First-principles data

## SiMe2(NMe2)2 adsorbed on bare In0.5Ga0.5As(110), adsorbed without dissociation, 0.69/nm²
r²SCAN+rVV10 results
remark: the alloy is an ordered stand-in
distortion energy of the surface on adsorption: 0.23 eV
energy cost of distorting the adsorbate from its free geometry to its adsorbed geometry: 0.30 eV
interaction energy of adsorbate and substrate frozen in their adsorbed geometries: -1.73 eV
nonlocal dispersion contribution to the adsorption energy: -0.55 eV

## zinc blende indium(III) phosphide, Si$_\text{In}$–Be$_\text{In}$ complex, charge 0, Cs symmetry, local vibrational mode: the highest of 12 found about its light atoms
HSE06 at r²SCAN's lattice results
remark: further local modes may be missing; the cell may be too small
vibrational wavenumber in the harmonic approximation using a cell with 64 sites and a single k point: 479 cm⁻¹

## indium gallium oxide (amorphous, 1 In per 1 Ga), O atom (bonded to 2 In and 2 Ga; 2.54 Å from the defect) at an O vacancy holding one H (charge +1; as H on metal; the missing O was bonded to 1 In and 2 Ga; nearest metals Ga at 1.9 Å, In at 2.2 Å, Ga at 2.4 Å, Ga at 2.9 Å and Ga at 3.5 Å)
LAK on r²SCAN geometries results
remark: such values missed their lab check; a learned potential made the glass
¹⁷O quadrupole coupling C_Q (eQV_zz/h): 2.76 MHz

## amorphous indium gallium zinc oxide with an atomic ratio of In:Ga:Zn = 4:1:1, O atom (bonded to 2 In, 1 Ga and 1 Zn at 1.84 to 2.30 Å), melt-quench model no. 6, without defects
LAK on r²SCAN geometries results
remark: such values missed their lab check; a learned potential made the glass
¹⁷O quadrupole coupling C_Q (eQV_zz/h): -2.66 MHz